Crystal  Space group  System  Method  Remark  Defect formation energy [eV]
Ge$_2$CO$_2$  I-4m2  point defect $\mathrm{Ge_{C}}^{0}$, (001) biaxial strain ε = -0.5% (indexed on the ordered crystal's axes), 25 atoms per cell, elemental reference states  r2SCAN  doubtful: it includes the strain energy of another functional's geometry  3.5
W$_3$Ag  P2/m  point defect $\mathrm{V_{Ag}}^{0}$, Ag-rich limit, 24-atom supercell  PBEsol  doubtful: it includes the strain energy of another functional's geometry  1.7
MgCdZnO$_3$  Cm  point defect $\mathrm{V_{O}}^{0}$ (next to 2 Cd, 1 Mg and 1 Zn), 36-atom supercell, elemental reference states  LDA  doubtful: it includes the strain energy of another functional's geometry  3.3
GeSi$_2$C$_2$Sn  I-4m2  point defect $\mathrm{Ge_{Si}}^{0}$, 30-atom supercell, elemental reference states  LDA  doubtful: it includes the strain energy of another functional's geometry  0.4
Al$_3$PAsSb  P3m1  point defect $\mathrm{O_{i}}^{0}$, 24-atom supercell, elemental reference states  MACE-MPA-0 (machine-learned potential)  -  -2.5
MgZnSSe  P3m1  point defect $\mathrm{V_{Se}}^{0}$ (site 4 of 4), 48-atom supercell, elemental reference states  AM05  doubtful: it includes the strain energy of another functional's geometry  3.9
Mg$_2$GeSiO$_6$  R3  point defect $\mathrm{V_{Ge}}^{0}$, 40-atom supercell, elemental reference states  LDA  doubtful: it includes the strain energy of another functional's geometry  11.1
perovskite-type RbNbO$_3$  Amm2  point defect $\mathrm{V_{O}}^{0}$ (next to 1 Nb), 30-atom supercell, elemental reference states  MACE-MPA-0 (machine-learned potential)  -  4.4
Mg$_2$ZnO$_3$  P-3m1  point defect $\mathrm{V_{O}}^{0}$ (next to 6 Mg), +1.2% biaxial strain in the (0001) plane (cubic {111}), 24-atom supercell, referenced to the pure elements  LDA  -  7.4
Sr$_2$PbO$_4$  Pbam  point defect $\mathrm{Pb_{Sr}}^{0}$, 28-atom supercell, elemental reference states  PBEsol  -  3.9
Sn$_2$Si$_7$C  P1  point defect $\mathrm{V_{Sn}}^{0}$ (site 2 of 2), 30-atom supercell, elemental reference states  PBE  doubtful: it includes the strain energy of another functional's geometry  0.6
TaNbO5  Pmm2  neutral O vacancy (site 2 of 7), 28-atom cell, from the pure elements  PBEsol  doubtful: it includes the strain energy of another functional's geometry  5.6